## NaYTe₄O₁₀ (P4₂/nbc, No. 133), on the r2SCAN structure
an optimally tuned hybrid with spin-orbit coupling results
theoretical Eg^dir: 5.38 eV